Simulation summary

M06-SX run on Li2PbGeSe3S in Cm (remark: doubtful: it includes the strain energy of another functional's geometry) finished: energy of mixing ΔE_mix (reference states: Li2PbGeSe4 and Li2PbGeS4, both in space group I-42m) = 3.528 meV per atom